Simulation summary

1. MgZrO3 [R3c]: HSE06 (on a learned potential's structures, which DFT didn't relax again where its forces were small, with any size correction from that potential's own relaxations, and in HSE06's lattice) HSE06 migration barrier of interstitial Cu along the lowest-energy path 1.496 eV
2. trigonal Cs₃Bi₂I₆Cl₃ [P-3m1, trigonal]: HSE06 computed band gap E_g 2.65 eV; vs measured: optical gap = 2.07 eV
3. InRu2O6 [P-3m1], (0001) surface: r2SCAN work function 5.60 eV
4. tetragonal YZnAsO [P4/nmm, tetragonal]: r²SCAN+rVV10 magnetization M 0.00 Bohr magnetons per atom